DFT results

BeCdSe$_2$ in Cm
functional: DFT (r2SCAN)
reciprocal of the direction-averaged inverse hole effective mass: 0.376 m_0

Ga$_2$MgSe$_4$ in P$\bar{4}$2m
functional: hybrid DFT (HSE06)
remark: doubtful
reciprocal of the direction-averaged inverse hole effective mass: 0.769 m_0